Computed values

Compound  Symmetry  Theory  Formation energy of a 5 nm particle, from slabs that a learned potential relaxed and DFT didn't [eV per atom]
RbNiO2  C2/m  r²SCAN+U, with faces that a learned potential relaxed and DFT didn't  -1.160